First-principles data

Al4Sb3As (R3m) was studied in DFT-PBE, where its E_f equals -0.24 eV per atom.
RuAgCu2 (P3m1) was studied in DFT-PBEsol, where its E_f equals 0.29 eV per atom.
Within r2SCAN+rVV10, Sr2PbO3 (Immm) (remark: doubtful: it includes the strain energy of another functional's geometry) is found to have an E_f of -2.24 eV per atom.
Within DFT-PBE, CdHgSeTe (R3m) is found to have an E_f of -0.36 eV per atom.
Within DFT-PBE, TaMo5Pt2 (P-4m2) (remark: doubtful: it includes the strain energy of another functional's geometry) is found to have an E_f of -0.18 eV per atom.
Within DFT-PBE, W2AgPt (Pmm2) is found to have an E_f of 0.24 eV per atom.
Cd2BeSeTe2 (I-4m2) was studied in DFT-PBEsol, where its E_f equals -0.39 eV per atom.
Within DFT (LDA), NaP3 (R-3m) is found to have an E_f of 0.37 eV per atom.